Calculated properties

scalar-relativistic ωB97M-V predicts that the V + Hf system (two neutral atoms in free space) (lowest state found, E(AB) − E(A) − E(B)) (remark: not checked against measurements; lacks spin-orbit coupling, which matters here) has an interatomic potential at 1 Å of 124.6 eV, an interatomic potential at 1.1 Å of 75.68 eV, an interatomic potential at 1.2 Å of 45.55 eV, an interatomic potential at 1.3 Å of 26.92 eV, an interatomic potential at 1.4 Å of 15.48 eV and an interatomic potential at 1.5 Å of 8.405 eV.